First-principles data

## cubic ScAs(100) on a rhombohedral MoS₂(0001) substrate
r2SCAN+rVV10 results
remark: this method failed a lab check: work of separation
work of separation: 0.388 J/m²